Simulation summary

crystal & space group & method & real part of the dielectric function at 633 nm & optical dielectric constant (imaginary part, 633 nm) \\
\hline
La2Cu4Zn3In & P-4m2 & DFT (r2SCAN) & -11 & 15 \\